Calculated properties

| crystal | space group | functional | remark | result |
|---|---|---|---|---|
| Y₃CoO₆ | Cmc2₁ | r2SCAN | - | mean atomic volume 13.2 Å³/atom |
| AlTi₂O₅ | Cmcm | r2SCAN+U | the magnetic order is undecided | net magnetization 0.12 μB/atom |
| (103)-oriented SrPd₂Bi₂ surface | P2₁/m | r2SCAN | - | specific surface energy 0.64 J/m^2 |
| Rb₂LiScF₆ | Fm3̄m | r2SCAN | - | shear modulus of elasticity 22 GPa; modulus of elasticity in tension 58 GPa |